Calculated properties

compound	space group	system	functional	result
Ga6P3As2Sb	Cm, no. 8	(010) plane strained biaxially by +2%	GGA-PBEsol	largest P–ligand distance in the first coordination shell 2.453 Å; out-of-plane strain normal to (010) -0.997 %
B6N5P	Cm	+1.2% biaxial strain in the (001) plane	GGA-PBE	largest P–ligand distance in the first coordination shell 1.863 Å; out-of-plane strain normal to (001) -0.483 %
WP2	C2/m, no. 12	uniaxial strain ε = -1.6% along [010]	GGA-PBEsol	largest P–ligand distance in the first coordination shell 2.788 Å; average transverse strain 0.308 %
Ga3AlN2P2	Cm, no. 8	uniaxial strain ε = -0.8% along [010]	r²SCAN	largest P–ligand distance in the first coordination shell 2.345 Å; average transverse strain 0.192 %
In2PAs	Pmm2, no. 25	(001) plane strained biaxially by +3%	GGA-PBEsol	largest P–ligand distance in the first coordination shell 2.588 Å; out-of-plane strain normal to (001) -3.433 %
TaNbAsP	Pmm2	+0.8% uniaxial strain along [010]	GGA-PBEsol	largest P–ligand distance in the first coordination shell 2.552 Å; average transverse strain -0.288 %
GaAlPAs	Pmm2, no. 25	-	GGA-PBEsol	largest P–ligand distance in the first coordination shell 2.380 Å
Nb2AsP	Imm2, no. 44	(001) plane strained biaxially by -0.75%	GGA-PBEsol	largest P–ligand distance in the first coordination shell 2.536 Å; out-of-plane strain normal to (001) 0.768 %
TaNb3P4	C2	+1% uniaxial strain along [100]	GGA-PBEsol	largest P–ligand distance in the first coordination shell 2.543 Å; average transverse strain -0.240 %
Al3PAs2	Imm2, no. 44	uniaxial strain ε = -1% along [010]	GGA-PBEsol	largest P–ligand distance in the first coordination shell 2.389 Å; average transverse strain 0.260 %
Ga2Al2N2AsP	P2, no. 3	(001) plane strained biaxially by +0.5%	r²SCAN	largest P–ligand distance in the first coordination shell 2.317 Å; out-of-plane strain normal to (001) -0.451 %
Ga5AlP6	Cm, no. 8	uniaxial strain ε = -3% along [010]	GGA-PBE	largest P–ligand distance in the first coordination shell 2.383 Å; average transverse strain 0.655 %
TaWMoP3	Cm, no. 8	(100) plane strained biaxially by -1%	GGA-PBE	largest P–ligand distance in the first coordination shell 2.509 Å; out-of-plane strain normal to (100) 0.585 %
EuScMn4P4	P2/m, no. 10	uniaxial strain ε = +2.4% along [010]	GGA-PBEsol	largest P–ligand distance in the first coordination shell 2.297 Å; average transverse strain -0.822 %
In3P2As	Imm2, no. 44	uniaxial strain ε = +1.5% along [100]	GGA-PBE	largest P–ligand distance in the first coordination shell 2.605 Å; average transverse strain -0.394 %